1. GeH$_{6}$Hg (Fm$\bar{3}$m): WC cell volume per atom 12 Å³/atom
2. Se$_{8}$Sn$_{3}$V (P2/m): rev-vdW-DF2 E$_{f}$ -0.4 eV/atom
3. CNS$_{2}$Y$_{4}$ (P2/m), under biaxial strain of +1.6% in the (001) plane: HSE03 calculated band gap E$_{g}$ 0.0 eV
4. CdCs$_{2}$O$_{4}$Ti (I$\bar{4}$): DFT-r2SCAN elastic constant C$_{33}$ 44.80 GPa, elastic constant C$_{44}$ 13.08 GPa, ν$_{VRH}$ 0.375, polycrystalline longitudinal sound velocity 3.625 km s⁻¹, transverse elastic wave velocity in the polycrystal 1.619 km s⁻¹, θ$_{D}$ from elastic constants 199.2 K
5. IrRuY (Imma), -3.6% (001) biaxial strain, out-of-plane dimension fixed: DFT-PBEsol strain energy E$_{s}$ 69.99 meV/atom, average of the two in-plane principal stresses (tension taken as positive) -19.39 GPa
6. MnRh$_{4}$Ti$_{5}$ (P4/mmm): PET-OMat-S (machine-learned potential) (remark: without LO-TO splitting) highest Γ-point phonon frequency 327 cm-1
7. AlCo$_{8}$Nb$_{2}$Ta (R3m), alternating spin-up and spin-down (11$\bar{2}$0) planes: WC (remark: doubtful) net spin moment 0.0 μB/atom
8. MgPd5Cu2 (I4/mmm): DFT-r2SCAN density of states within about 0.2 eV of the Fermi energy 0.837 states/eV per atom, Hill-averaged shear modulus G$_{H}$ 47.06 GPa, VRH Young's modulus 128.3 GPa, elastic constant C$_{11}$ 196.9 GPa, elastic constant C$_{12}$ 127.2 GPa, elastic constant C$_{13}$ 144.7 GPa
9. GaN$_{8}$ScY$_{6}$ (P2/m), under biaxial strain of -3% in the (001) plane: MACE-MPA-0 (machine-learned potential) strain energy E$_{s}$ 29.74 meV/atom, average of the two in-plane principal stresses (tension taken as positive) -12.15 GPa
10. ZrNi7 (P-6m2): DFT-PBEsol cell volume per atom 12 Å³/atom
11. CsF$_{2}$Tl (Amm2): DFT-PBEsol (remark: doubtful) average electron effective mass 0.42 m_0
12. Al$_{2}$Cu$_{3}$Ni (Pmmm): DFT-PBEsol (remark: without LO-TO splitting) highest Γ-point phonon frequency 347 cm-1
13. S$_{3}$Se$_{5}$Sn$_{3}$Ta (Pm): DFT (LDA) density of states within about 0.4 eV of the Fermi energy 0.219 states/eV per atom
14. PbCdSn2S4 (P2/m): DFT-HSE06 cell volume per atom 24 Å³/atom
15. MnPt6Ni (P4/mmm): DFT-PBEsol density ρ 18.75 g/cm³, average distance from each atom to its closest neighbor 2.713 Å, a-axis lattice constant 3.843 Å, c 7.702 Å, Mn-site bond length averaged over the 12 nearest neighbours 2.725 Å
16. Ba2SrY3Ag3Sn3 (Imm2): r2SCAN+rVV10 cell volume per atom 29 Å³/atom
17. stannite Cu$_{2}$GeSe$_{4}$Zn (I$\bar{4}$2m), under biaxial strain of +2% in the (100) plane: SevenNet-0+D3(BJ) (machine-learned potential) strain energy E$_{s}$ 2.468 meV/atom, average of the two in-plane principal stresses (tension taken as positive) 0.920 GPa
18. CdCl$_{8}$Cu$_{4}$Hg (Amm2), lattice fixed to that of Cu$_{4}$CdHgBr$_{8}$: SCAN+rVV10 hole conductivity effective mass (directional harmonic mean) 1.386 m_0
19. Ruddlesden-Popper Sr2SnO4 (I4/mmm), at 3 GPa: MVS hole conductivity effective mass (directional harmonic mean) 1.388 m_0
20. CsRbK4I6 (C2/m): DFT (LDA) E$_{f}$ -2.0 eV/atom
21. Ag$_{2}$PbS$_{2}$ (I4$_{1}$/amd): DFT-PBEsol average electron effective mass 0.20 m_0
22. Co$_{2}$Ge$_{4}$Hf$_{3}$ (C2/m): DFT-PBEsol density of states within about 0.2 eV of the Fermi energy 0.591 states/eV per atom
23. HfSeTe (I2$_{1}$2$_{1}$2$_{1}$): GW (G0W0@PBEsol) calculated E$_{g}$ (direct) 2.753 eV
24. layered CrLiO$_{2}$ (R$\bar{3}$m), alternating spin-up and spin-down (10$\bar{1}$1) planes: DFT-PBEsol calculated band gap E$_{g}$ 1.3 eV